Computed values

* Ag [#225], hop of a single Pd impurity into an adjacent Ag vacancy, d = 2.9 Å, Δ(x, y, z) = (0, 0.5, 0.5) in fractional coordinates: r²SCAN + a wind-force scattering model (remark: this method missed its lab check) wind effective charge–resistivity product K for current along the hop direction (negative if the atom is pushed with the electrons) -100 μΩ cm
* Al3Zr [Pm-3m], jump of one host Zr atom into a neighboring Zr vacancy, 4.09 Å jump with fractional vector 1, 0, 0: r²SCAN + a wind-force scattering model (remark: this method missed its lab check; may depend on the cell's size; another atom leaves its site on the way; its sign is often wrong in transition metals) wind effective charge–resistivity product K for current along the hop direction (negative if the atom is pushed with the electrons) -426 μΩ cm
* Al2Ti [#65], vacancy-mediated Al self-diffusion jump, 2.71 Å hop between equivalent Al 4j sites, jump vector (0.5, -0.15, 0) in fractional coordinates, a < b: RPBE + a wind-force scattering model (remark: the same calculation in r2SCAN missed its lab check; the scattering model may not suit this case; its sign is often wrong in transition metals) wind effective charge–resistivity product K for current along the hop direction (negative if the atom is pushed with the electrons) 34 μΩ cm
* Mo3Si [#223], vacancy-mediated Si self-diffusion jump, d = 4.23 Å, Δ(x, y, z) = (0.5, 0.5, 0.5) in fractional coordinates: r²SCAN + a wind-force scattering model (remark: this method missed its lab check; the scattering model may not suit this case; its sign is often wrong in transition metals) wind effective charge–resistivity product K for current along the hop direction (negative if the atom is pushed with the electrons) 110 μΩ cm
* Cu [#225], hop of a single Ir impurity into an adjacent Cu vacancy, d = 2.53 Å, Δ(x, y, z) = (0, 0.5, 0.5) in fractional coordinates: LAK + a wind-force scattering model (remark: the same calculation in r2SCAN missed its lab check) wind effective charge–resistivity product K for current along the hop direction (negative if the atom is pushed with the electrons) -513 μΩ cm
* Ru2Si [Pnma], jump of one host Si atom into a neighboring Si vacancy, 3.47 Å jump with fractional vector -0.5, 0, -0.3: PBEsol + a wind-force scattering model (remark: the same calculation in r2SCAN missed its lab check; its sign is often wrong in transition metals) wind effective charge–resistivity product K for current along the hop direction (negative if the atom is pushed with the electrons) 138 μΩ cm
* Nb [Im-3m], jump of one solute Co atom into a neighboring Nb vacancy, 2.86 Å jump with fractional vector 0.5, 0.5, 0.5: r²SCAN + a wind-force scattering model (remark: this method missed its lab check; rough, as its electronic state may switch along the path; its sign is often wrong in transition metals) wind effective charge–resistivity product K for current along the hop direction (negative if the atom is pushed with the electrons) 75 μΩ cm
* RhSi [#198], vacancy-mediated Rh self-diffusion jump, d = 2.89 Å, Δ(x, y, z) = (-0.19, -0.31, 0.5) in fractional coordinates: r²SCAN + a wind-force scattering model (remark: this method missed its lab check; may be far off, as the crystal has few carriers; its sign is often wrong in transition metals) wind effective charge–resistivity product K for current along the hop direction (negative if the atom is pushed with the electrons) -176 μΩ cm
* Ru [P63/mmc], jump of one solute Nb atom into a neighboring Ru vacancy, 2.7 Å jump with fractional vector 1, 1, 0: RPBE + a wind-force scattering model (remark: the same calculation in r2SCAN missed its lab check; its sign is often wrong in transition metals) wind effective charge–resistivity product K for current along the hop direction (negative if the atom is pushed with the electrons) 109 μΩ cm
* Ta [#229], hop of a single Sb impurity into an adjacent Ta vacancy, d = 2.86 Å, Δ(x, y, z) = (0.5, 0.5, 0.5) in fractional coordinates: PBEsol + a wind-force scattering model (remark: the same calculation in r2SCAN missed its lab check; its sign is often wrong in transition metals) wind effective charge–resistivity product K for current along the hop direction (negative if the atom is pushed with the electrons) 113 μΩ cm
* PtSi [#62], vacancy-mediated Si self-diffusion jump, d = 3.61 Å, Δ(x, y, z) = (0, -1, 0) in fractional coordinates: PBEsol + a wind-force scattering model (remark: the same calculation in r2SCAN missed its lab check; the crystal distorts easily, so it may depend on the cell; its sign is often wrong in transition metals) wind effective charge–resistivity product K for current along the hop direction (negative if the atom is pushed with the electrons) -137 μΩ cm
* Ir [#225], vacancy-mediated Ir self-diffusion jump, d = 2.72 Å, Δ(x, y, z) = (0, 0.5, 0.5) in fractional coordinates: PBEsol + a wind-force scattering model (remark: the same calculation in r2SCAN missed its lab check; the calculated sign isn't robust; its sign is often wrong in transition metals) wind effective charge–resistivity product K for current along the hop direction (negative if the atom is pushed with the electrons) 23 μΩ cm
* CoSi [#198], vacancy-mediated Co self-diffusion jump, d = 2.7 Å, Δ(x, y, z) = (0.21, -0.29, 0.5) in fractional coordinates: RPBE + a wind-force scattering model (remark: the same calculation in r2SCAN missed its lab check; the scattering model may not suit this case; may be far off, as the crystal has few carriers; its sign is often wrong in transition metals) wind effective charge–resistivity product K for current along the hop direction (negative if the atom is pushed with the electrons) -536 μΩ cm
* Rh2Si [#62], vacancy-mediated Rh self-diffusion jump, diffusion step of 2.77 Å between Rh sites, from 4c (closest atom Si, 2.47 Å away) to 4c (closest atom Si, 2.39 Å away), displacement 0.32, -0.5, 0.13 in lattice coordinates: RPBE + a wind-force scattering model (remark: the same calculation in r2SCAN missed its lab check; its sign is often wrong in transition metals) wind effective charge–resistivity product K for current along the hop direction (negative if the atom is pushed with the electrons) -248 μΩ cm
* Mo [#229], hop of a single Fe impurity into an adjacent Mo vacancy, d = 2.73 Å, Δ(x, y, z) = (0.5, 0.5, 0.5) in fractional coordinates: PBEsol + a wind-force scattering model (remark: the same calculation in r2SCAN missed its lab check; the calculated sign isn't robust; its sign is often wrong in transition metals) wind effective charge–resistivity product K for current along the hop direction (negative if the atom is pushed with the electrons) -20 μΩ cm
* Al3Y [#194], vacancy-mediated Y self-diffusion jump, d = 4.29 Å, Δ(x, y, z) = (0.33, 0.67, 0.5) in fractional coordinates: PBEsol + a wind-force scattering model (remark: the same calculation in r2SCAN missed its lab check; may depend on the cell's size; its sign is often wrong in transition metals) wind effective charge–resistivity product K for current along the hop direction (negative if the atom is pushed with the electrons) -285 μΩ cm
* Al6Re [#63], vacancy-mediated Al self-diffusion jump, hop between symmetry-related 8f Al sites 2.69 Å apart, Δr = (0, 0, 0.3) in direct coordinates: RPBE + a wind-force scattering model (remark: the same calculation in r2SCAN missed its lab check; the calculated sign isn't robust; its sign is often wrong in transition metals) wind effective charge–resistivity product K for current along the hop direction (negative if the atom is pushed with the electrons) 16 μΩ cm
* Rh [#225], hop of a single Co impurity into an adjacent Rh vacancy, d = 2.69 Å, Δ(x, y, z) = (0, 0.5, 0.5) in fractional coordinates: RPBE + a wind-force scattering model (remark: the same calculation in r2SCAN missed its lab check; two electronic states nearly tie, and the other would give another value; its sign is often wrong in transition metals) wind effective charge–resistivity product K for current along the hop direction (negative if the atom is pushed with the electrons) 63 μΩ cm
* Ru2Al3 [#139], vacancy-mediated Al self-diffusion jump, 2.7 Å hop from the Al 4e site to a symmetry-equivalent site, Δr = (-0.5, -0.5, -0.11) in fractional coordinates: PBEsol + a wind-force scattering model (remark: the same calculation in r2SCAN missed its lab check; its sign is often wrong in transition metals) wind effective charge–resistivity product K for current along the hop direction (negative if the atom is pushed with the electrons) -111 μΩ cm
* Zr4Al3 [#191], vacancy-mediated Zr self-diffusion jump, initial site Zr 2e, final site Zr 2d, hop distance 3.4 Å, fractional (Δx, Δy, Δz) = (0.33, 0.67, 0.24): PBEsol + a wind-force scattering model (remark: the same calculation in r2SCAN missed its lab check; the calculated sign isn't robust; its sign is often wrong in transition metals) wind effective charge–resistivity product K for current along the hop direction (negative if the atom is pushed with the electrons) 63 μΩ cm
* LuSi [#63], vacancy-mediated Si self-diffusion jump, d = 4.13 Å, Δ(x, y, z) = (-1, 0, 0) in fractional coordinates: r²SCAN + a wind-force scattering model (remark: this method missed its lab check; its sign is often wrong in transition metals) wind effective charge–resistivity product K for current along the hop direction (negative if the atom is pushed with the electrons) -229 μΩ cm
* Al3Ir [#194], vacancy-mediated Al self-diffusion jump, diffusion step of 2.64 Å between crystallographically equivalent Al sites, Wyckoff position 4f, displacement 0, 0, 0.34 in lattice coordinates: r²SCAN + a wind-force scattering model (remark: this method missed its lab check; the lattice has imaginary phonons in one or more functionals; the scattering model may not suit this case; its sign is often wrong in transition metals) wind effective charge–resistivity product K for current along the hop direction (negative if the atom is pushed with the electrons) -253 μΩ cm
* OsAl [Pm-3m], jump of one host Al atom into a neighboring Al vacancy, 3 Å jump with fractional vector 1, 0, 0: RPBE + a wind-force scattering model (remark: the same calculation in r2SCAN missed its lab check; its sign is often wrong in transition metals) wind effective charge–resistivity product K for current along the hop direction (negative if the atom is pushed with the electrons) 93 μΩ cm
* W [#229], hop of a single Zn impurity into an adjacent W vacancy, d = 2.74 Å, Δ(x, y, z) = (0.5, 0.5, 0.5) in fractional coordinates: PBEsol + a wind-force scattering model (remark: the same calculation in r2SCAN missed its lab check; the calculated sign isn't robust; its sign is often wrong in transition metals) wind effective charge–resistivity product K for current along the hop direction (negative if the atom is pushed with the electrons) 0.000 μΩ cm